crystal  space group  case  method  result
Y$_{7}$ScO$_{12}$  C2/c  -  r²SCAN+rVV10  shear modulus 67 GPa; Young's modulus (Y) 176 GPa
ZnMoN$_{2}$  P6$_{3}$mc  Mg$_{i}$ defect  r2SCAN meta-GGA  insertion voltage for a single Mg atom -1.72 V; volume occupied by a single inserted Mg atom 12.2 Å3; change in total cell magnetisation on addition of one magnesium atom 0.00 μB
Mg$_{3}$GaN  Pm$\bar{3}$m  -  r2SCAN meta-GGA  cell volume per atom 15.4 Å^3/atom
ZnBiSb  C2/m  -  r2SCAN meta-GGA  weighted surface energy γ̄ (Wulff shape) 0.13 J/m^2; Wulff area fraction of the main facet family 53 %; degree of flatness of the equilibrium particle shape 1.862; elongation of the equilibrium morphology 1.2; E$_{form}$ (5 nm NP) 0.191 eV atom⁻¹
Ti$_{2}$Ge  I4/mmm  -  r2SCAN meta-GGA  formation energy per atom -0.65 eV atom⁻¹
NiRuS$_{4}$  P2$_{1}$/c  Cu$_{i}$ defect  r2SCAN meta-GGA  volume occupied by a single inserted Cu atom 16.3 Å3; change in total cell magnetisation on addition of one copper atom 2.99 μB
Mg2GeSiN4  Pc  -  HSE06 hybrid DFT  calculated minimum direct band gap 5.11 eV; ρ 3.83 g/cm³; E$_{hull}$ (compound itself excluded from the hull) 3 meV/atom
Hf2TlN  P63/mmc  (10-12) surface  r2SCAN meta-GGA  work function Φ 3.86 eV
FeCo$_{4}$  I4/m  (121) slab  r2SCAN meta-GGA  work function Φ 4.87 eV
BaSi$_{2}$  I4$_{1}$/amd  (110) slab  r2SCAN meta-GGA  γ$_{surf}$ 0.55 J/m^2
La5O2NS4  C2/m  -  HSE06 hybrid DFT  magnetization M 0.00 μB/atom
SiS  Pnma  (100) slab  r²SCAN+rVV10  work function Φ 4.01 eV